DFT results

HfO$_{2}$(-111) (monoclinic, hydroxylated, 2.3 terminal OH nm⁻² + 2.3 bridging OH nm⁻²), surface Hf atom (bonded to 6 O, and to F of the adsorbate; 1.9 Å below the adsorbate-free surface's top heavy atom) beside intact adsorbed CF4, surface concentration Γ = 0.76 nm⁻² | PBEsol ΔSCF on r2SCAN+rVV10 geometries (remark: its lab check passed, but had no case like this; less sure for a transition metal in a compound) | core-level Hf 4f7/2 binding-energy shift (relative to the substrate's own line) 0.22 eV
α-cristobalite SiO$_{2}$(101) with 4.9 Q³ silanols/nm², Hf atom (in C3H9HfO3; bonded to 3 O, and to 2 O of the surface) of the adsorbed product of the step O-H* + Hf(OMe)4 → O-Hf(OMe)3* + MeOH, surface concentration Γ = 0.61 nm⁻² | r2SCAN ΔSCF on r2SCAN+rVV10 geometries (remark: not checked against measurements; the product may have lower forms; less sure for a transition metal in a compound) | core-level Hf 4f7/2 binding-energy shift (relative to Hf bonded to 4 O in gaseous Hf(OMe)4) 0.71 eV | initial-state part of the Hf 4f7/2 shift (relative to Hf bonded to 4 O in gaseous Hf(OMe)4) 1.38 eV | final-state (screening) part of the Hf 4f7/2 shift (relative to Hf bonded to 4 O in gaseous Hf(OMe)4) -0.67 eV